{"formula": "rhombohedral Co6W7(10-11)", "sg": "R-3m, rhombohedral", "case": "4.1 Å thick", "xc": "HSE06", "density of states N(E) averaged over approximately EF ± 0.2 eV [states/eV per atom]": 0.811}
{"formula": "SrCuPtGe2", "sg": "I-4m2", "xc": "mTASK", "density of states N(E) averaged over approximately EF ± 0.2 eV [states/eV per atom]": 0.412}
{"formula": "Zr4PtSi", "sg": "P4/mcc", "case": "(101) surface, 6.2 Å film", "xc": "r2SCAN", "density of states N(E) averaged over approximately EF ± 0.2 eV [states/eV per atom]": 1.044}
{"formula": "hexagonal In3PdCa3Ge2(10-10)", "sg": "P-62m, hexagonal", "case": "6.3 Å thick", "xc": "r2SCAN", "density of states N(E) averaged over approximately EF ± 0.2 eV [states/eV per atom]": 0.824}
{"formula": "tetragonal AlZnBaSi2", "sg": "I-4m2, tetragonal", "xc": "PBEsol", "density of states N(E) averaged over approximately EF ± 0.2 eV [states/eV per atom]": 0.422, "Hill shear modulus [GPa]": 30.37, "Hill-averaged Young's modulus [GPa]": 79.17, "elastic stiffness c11 [GPa]": 99.37, "elastic stiffness c12 [GPa]": 39.14, "elastic stiffness c13 [GPa]": 61.62}
{"formula": "monoclinic CoNb2Si2", "sg": "C2/m, monoclinic", "xc": "PBEsol", "density of states N(E) averaged over approximately EF ± 0.2 eV [states/eV per atom]": 0.547}
{"formula": "monoclinic NiCoRu2Ge4(010)", "sg": "Cm, monoclinic", "case": "3.7 Å thick", "xc": "PBEsol", "density of states N(E) averaged over approximately EF ± 0.2 eV [states/eV per atom]": 1.021}
{"formula": "trigonal Ga2Cu2ScMg(11-20)", "sg": "P-3m1, trigonal", "case": "4.2 Å thick", "xc": "r2SCAN", "density of states N(E) averaged over approximately EF ± 0.2 eV [states/eV per atom]": 0.590}
{"formula": "SnAg3", "case": "(0001)-oriented film, approx. thickness 7 Å, Bi instead of the outermost Sn", "xc": "LDA", "remark": "doubtful", "density of states N(E) averaged over approximately EF ± 0.2 eV [states/eV per atom]": 0.324}
{"formula": "orthorhombic Cu2BaSi(010)", "sg": "Pmmn, orthorhombic", "case": "13.1 Å thick", "xc": "r2SCAN", "density of states N(E) averaged over approximately EF ± 0.2 eV [states/eV per atom]": 0.326}
{"formula": "rhombohedral AlCu2IrSc4(10-10)", "sg": "R-3m, rhombohedral", "case": "6.6 Å thick", "xc": "LDA", "density of states N(E) averaged over approximately EF ± 0.2 eV [states/eV per atom]": 0.740}
{"formula": "NiCuAl", "sg": "I4mm", "case": "(110) surface, 10.3 Å film", "xc": "r2SCAN", "density of states N(E) averaged over approximately EF ± 0.2 eV [states/eV per atom]": 0.468}
{"formula": "monoclinic TiCoScSi2(010)", "sg": "C2/m, monoclinic", "case": "3.9 Å thick", "xc": "r2SCAN+rVV10", "density of states N(E) averaged over approximately EF ± 0.2 eV [states/eV per atom]": 0.968}
{"formula": "monoclinic CdNa6Ge2(010)", "sg": "C2/m, monoclinic", "case": "5.2 Å thick", "xc": "r2SCAN+SOC", "density of states N(E) averaged over approximately EF ± 0.2 eV [states/eV per atom]": 0.214}
{"formula": "AlB2-type yttrium diboride(10-11)", "sg": "P6/mmm, hexagonal", "case": "11.4 Å thick", "xc": "SG4", "density of states N(E) averaged over approximately EF ± 0.2 eV [states/eV per atom]": 0.377}
{"formula": "hexagonal Ga2Au2HfLa(11-20)", "sg": "P-6m2, hexagonal", "case": "4.4 Å thick", "xc": "SG4", "density of states N(E) averaged over approximately EF ± 0.2 eV [states/eV per atom]": 1.196}
{"formula": "trigonal RhBa2(11-20)", "sg": "P-3m1, trigonal", "case": "6.6 Å thick", "xc": "PBEsol", "density of states N(E) averaged over approximately EF ± 0.2 eV [states/eV per atom]": 0.850}
{"formula": "monoclinic Al4Cu2Co", "sg": "C2/m, monoclinic", "xc": "HISS", "density of states N(E) averaged over approximately EF ± 0.2 eV [states/eV per atom]": 0.286}
{"formula": "tetragonal CrW4V5(110)", "sg": "P4/mmm, tetragonal", "case": "8.5 Å thick", "xc": "vdW-DF-cx", "density of states N(E) averaged over approximately EF ± 0.2 eV [states/eV per atom]": 0.959}
{"formula": "orthorhombic CoIr3", "sg": "Imm2, orthorhombic", "xc": "HSE12s", "density of states N(E) averaged over approximately EF ± 0.2 eV [states/eV per atom]": 0.402, "spin polarisation of the electronic states near the Fermi level [%]": 2.72, "largest atomic spin magnetic moment [Bohr magnetons]": 2.573}
{"formula": "nickel monosilicide", "case": "(001)-oriented film, approx. thickness 8 Å, Co instead of the outermost Ni", "xc": "PBEsol", "density of states N(E) averaged over approximately EF ± 0.2 eV [states/eV per atom]": 0.437}
{"formula": "Pd2AgSn", "sg": "Fm-3m", "xc": "rev-vdW-DF2", "density of states N(E) averaged over approximately EF ± 0.2 eV [states/eV per atom]": 0.399, "average vF [10⁵ m/s]": 9.010}
{"formula": "triclinic In5ZnMg4", "sg": "P-1, triclinic", "xc": "rev-vdW-DF2", "remark": "doubtful", "density of states N(E) averaged over approximately EF ± 0.2 eV [states/eV per atom]": 0.363}
{"formula": "PtRu3GeSi3", "case": "(110)-oriented film, approx. thickness 11 Å, Ga instead of the outermost Si", "xc": "HSE06", "density of states N(E) averaged over approximately EF ± 0.2 eV [states/eV per atom]": 0.260}